DFT results

At the r²SCAN level, Eu3O3S4V2 [P63] shows a minimum vanadium–oxygen bond distance d_min of 1.71 Å, a minimum vanadium–sulfur bond distance d_min of 2.21 Å and a minimum europium–oxygen bond distance d_min of 2.46 Å. According to r²SCAN, CHfScSn [P-6m2] has a minimum hafnium–carbon bond distance d_min of 2.25 Å, a minimum scandium–carbon bond distance d_min of 2.32 Å, a minimum hafnium–tin bond distance d_min of 3.08 Å and a minimum scandium–tin bond distance d_min of 3.13 Å. According to r2SCAN+rVV10, BaMg2P2 [Fddd] has a minimum magnesium–phosphorus bond distance d_min of 2.53 Å and a minimum barium–phosphorus bond distance d_min of 3.23 Å. According to r²SCAN, CuLa5Pb3 [P63/mcm] has a minimum lanthanum–copper bond distance d_min of 3.07 Å and a minimum lanthanum–lead bond distance d_min of 3.31 Å. According to r2SCAN+rVV10, Cl8CsGe2Sb [P-1] has a minimum germanium–chlorine bond distance d_min of 2.25 Å, a minimum antimony–chlorine bond distance d_min of 2.62 Å and a minimum cesium–chlorine bond distance d_min of 3.53 Å. According to r2SCAN+rVV10, AgHgSeCl [Pbam] has a minimum mercury–selenium bond distance d_min of 2.49 Å and a minimum silver–chlorine bond distance d_min of 2.52 Å. According to r2SCAN+U, BaFe2O8P2 [P3121] has a minimum phosphorus–oxygen bond distance d_min of 1.53 Å, a minimum iron–oxygen bond distance d_min of 1.92 Å and a minimum barium–oxygen bond distance d_min of 2.74 Å. According to r2SCAN+rVV10, Cl6CsInPb [P312] has a minimum indium–chlorine bond distance d_min of 2.53 Å, a minimum lead–chlorine bond distance d_min of 2.89 Å and a minimum cesium–chlorine bond distance d_min of 3.43 Å.